Simulation summary

## intermetallic Co$_{2}$Rh$_{3}$NiAl$_{6}$ [Immm, orthorhombic]
HSE06 hybrid DFT results
formation energy: -0.90 eV per atom

## Y2Co2Ga [P4/mbm]
GGA-PBEsol results
formation energy: -0.32 eV per atom

## CoPd$_{5}$HfGe$_{4}$ (cobalt palladium hafnium germanide) [Amm2, orthorhombic]
GGA-PBEsol results
formation energy: -0.54 eV per atom

## intermetallic La$_{4}$AgAl [P4/mmm, tetragonal]
GAM results
remark: doubtful: it includes the strain energy of another functional's geometry
formation energy: -0.05 eV per atom

## Mg3H4Si2O9 [P31m]
rVV10 results
formation energy: -2.37 eV per atom
lab value: Mg3H4Si2O9 (antigorite): formation enthalpy -4361 kJ/mol, or -2.511 eV/atom (298.15 K)

## intermetallic MgAgBi [F$\bar{4}$3m, cubic]
PET-OMat-S (machine-learned potential) results
formation energy: -0.11 eV per atom

## ordered Sn$_{0.6}$Ge$_{0.4}$Se$_{2}$ [C2/m, monoclinic], two-dimensional (2D) nanosheet, 1 layer thick
r2SCAN+D3(BJ) results
formation energy: -0.25 eV per atom

## Zr2TiSe6 [P-31m], sheet, 1 layer
vdW-DF3-opt2 results
formation energy: -1.19 eV per atom

## two-layer pseudowollastonite (calcium metasilicate)
SevenNet-0+D3(BJ) (machine-learned potential) results
formation energy: -3.12 eV per atom
lab value: formation enthalpy -1628.7 kJ/mol (pseudowollastonite, 298.15 K)

## Sc3Pt2Ag3 [P-62m]
SG4 results
remark: doubtful: it includes the strain energy of another functional's geometry
formation energy: -0.67 eV per atom

## FeRh2Al8 [Immm]
r2SCAN meta-GGA results
remark: not the ground state
formation energy: -0.54 eV per atom

## ordered ReS0.5Se0.5Te [#2], two-dimensional crystal, 1L
optB88-vdW results
remark: doubtful: it includes the strain energy of another functional's geometry
formation energy: -0.15 eV per atom